{"compound": "K2LaReN4", "space_group": "I-4", "method": "LDA", "calculated smallest direct gap [eV]": 1.969}
{"compound": "NbMoSSe3", "space_group": "Pmm2", "method": "rVV10", "density of states within about 0.4 eV of the Fermi level [states/eV per atom]": 0.539}
{"compound": "Be2SnGeP4", "space_group": "I-4", "system": "lead-on-germanium substitution, 1 in 4", "method": "HSE06", "calculated widest gap near the Fermi level [eV]": 1.415, "calculated gap between filled and empty levels [eV]": 1.415}
{"compound": "TiCuGeSi", "space_group": "P4/nmm", "system": "(1 0 1) surface, 10.0 Å film", "method": "r²SCAN", "surface energy [J/m²]": 1.89}
{"compound": "In4AlAs4Sb", "space_group": "I-4m2", "system": "neutral indium antisite on the arsenic site (next to 4 In), 30-atom cell, from the pure elements", "method": "r2SCAN+rVV10", "formation energy [eV]": 2.39}
{"compound": "CrMo2CN2", "space_group": "P-6m2", "system": "(11-20) surface, 7.0 Å film", "method": "r2SCAN+rVV10", "density of states within about 0.2 eV of the Fermi level [states/eV per atom]": 0.454}
{"compound": "ZrO2", "space_group": "Pca2_1", "system": "tin-on-zirconium substitution, 1 in 8", "measured": "undoped ZrO2 (phase not stated): band gap = 5.8 eV", "method": "HSE06", "calculated widest gap near the Fermi level [eV]": 5.471, "calculated gap between filled and empty levels [eV]": 5.471}
{"compound": "Pt7Ag5", "space_group": "C2/m", "method": "r²SCAN", "density of states within about 0.4 eV of the Fermi level [states/eV per atom]": 0.576}